{"formula": "Cs2NaBrF6", "sg": "I4/mmm", "xc": "DFT (r2SCAN)", "electron DOS effective mass [mₑ]": 10, "300 K effective density of conduction-band states N_C [per cm³]": 8e+20, "energy distance from the lowest conduction band to the next [eV]": 0.00, "hole effective mass [mₑ]": 3.8, "hole density-of-states effective mass [mₑ]": 14, "effective density of states at the valence band edge at room temperature [per cm³]": 1.3e+21}